Zr substituting for Lu in Lu2MoO6 (I-42m) (1 in 8) was studied in DD-r²SCANH, where its calculated largest eigenvalue gap in the neighborhood of the Fermi level equals 3.202 eV, its calculated energy gap between occupied and unoccupied states equals 2.469 eV, its total spin moment m_s of the cell equals 1 Bohr magnetons and its maximum local spin moment equals 0.510 Bohr magnetons.
Within PBEsol, Ti₂Al₄Mg₂SO₁₁ (P1) (pair in the far arrangement) is found to have a calculated largest eigenvalue gap in the neighborhood of the Fermi level of 2.359 eV and a calculated energy gap between occupied and unoccupied states of 2.359 eV.
Within LDA, a substitutional Bi impurity at the Se site (next to 6 Pb) in Pb₂MgSe₃ (P3̄m1) (on 1 of 12 sublattice sites) is found to have a calculated largest eigenvalue gap in the neighborhood of the Fermi level of 0.251 eV and a calculated energy gap between occupied and unoccupied states of 0.000 eV.
A neutral P-on-Al antisite (site 2 of 2) in Ga4Al2N5P (R3) (24-atom cell) was studied in HSE06, where its calculated largest eigenvalue gap in the neighborhood of the Fermi level equals 1.422 eV and its calculated energy gap between occupied and unoccupied states equals 1.422 eV.